DFT results

According to r2SCAN+rVV10, Na3Sr3Bi2Sb (P-62m, hexagonal) has an average electron effective mass of 0.13 mₑ.
According to r2SCAN+U shifted to the HSE06 gap, AgVP2O7 (P2_1/c, monoclinic) has an index of refraction at 24° to the a-axis for a wavelength of 589 nm of 1.77, a refractive index nb at 589 nm of 1.80 and a n(589 nm) at 46° from c of 1.81.
According to r2SCAN+U, CrP4O11 (P2_1/c, monoclinic) has a me* (DOS) of 11 mₑ, a NC (300 K) of 8.7e+20 per cm³, an energy difference from the first conduction band to the next with the same spin of 0.00 eV, a spin splitting between the conduction band edges of 0.37 eV, an effective mass (holes) of 43 mₑ and a hole DOS mass mdh of 19 mₑ.
According to r2SCAN+rVV10, C6H8Na2O11S2 (P-1, triclinic) has a me* (DOS) of 6.5 mₑ, a NC (300 K) of 4.2e+20 per cm³, a CB1–CB2 separation of 0.17 eV, an effective mass (holes) of 6.5 mₑ, a hole DOS mass mdh of 7.7 mₑ and a 300 K effective density of valence-band states NV of 5.4e+20 per cm³.
At the r2SCAN+rVV10 level, NaHg2F6 (C2/m) shows a nearest-neighbour bond length d(Hg–F) of 2.02 Å and a nearest-neighbour bond length d(Na–F) of 2.19 Å.
At the r2SCAN+rVV10 level, SrP (P-62m) shows an energy spacing of the two uppermost valence bands of 0.00 eV.
At the r2SCAN level, MgAuZn (P-62m, hexagonal) shows a shear modulus μ of 22.4 GPa, a modulus of elasticity of 61.9 GPa, a Poisson's ratio (μ) of 0.39, a crystal density of 8.94 g/cm³, a B of 90.0 GPa and a universal anisotropy index A^U of 1.7.
According to r2SCAN, A-site-ordered perovskite CaCu3Mn4O12 has a mean local plus induced spin moment per Cu atom of 0.82 μ_B and a mean local plus induced spin moment per Mn atom of 2.86 μ_B.
At the r2SCAN level, Ta2RhIrSn2 (Pm, monoclinic) shows a calculated min. direct gap of 1.17 eV and a bandgap calculated with spin–orbit coupling (SOC) of 1.14 eV.
According to r2SCAN, BaGa3Al4 (P4/mmm) has an average QTAIM charge of Ba of 1.17 e, an average QTAIM charge of Ga of -1.49 e and an average QTAIM charge of Al of 0.82 e.
At the r2SCAN with spin–orbit coupling level, CrMnCoGe (F-43m, cubic) shows a spin contribution to the magnetization of 0.46 T.
According to r2SCAN, CeRhSn2 (Cmcm, orthorhombic) has a d(log moment)/d(log volume) of 0.59 and a B of 89.6 GPa.